## GeOsS (P2_1/c)
HSE results
calculated minimum direct energy gap: 1.47 eV
calculated band gap with SOC: 1.10 eV

## chalcopyrite-type CuPN2
HSE06+D3 results
calculated minimum direct energy gap: 3.69 eV
mass density: 5.45 g/cm³
decomposition energy ΔEd (compound minus competing phases): -45 meV atom⁻¹

## Y3ScS6 (Ia-3)
HSE results
calculated minimum direct energy gap: 3.04 eV
calculated band gap with SOC: 3.02 eV

## CaWN2 (P-6m2)
HSE results
calculated minimum direct energy gap: 2.27 eV
calculated band gap with SOC: 0.40 eV